Formula & System & Functional & Distance from the Ge atom to its nearest neighbour, Hf (charge -2) [Å] & Displacement of the Ge atom from the lattice site (charge -2) [Å] \\
\hline
CdI2-type HfS$_2$ & S-site Ge & HSE06 & 2.59 & 0.30 \\